{"compound": "Pd8Si", "space_group": "Cmcm", "method": "r²SCAN", "mass density [g/cc]": 11.01, "signed distance to the hull of all other phases (positive above) [meV atom⁻¹]": -3, "atomisation energy per atom [eV per atom]": 4.44, "density of states at the Fermi energy [per eV per atom]": 0.61}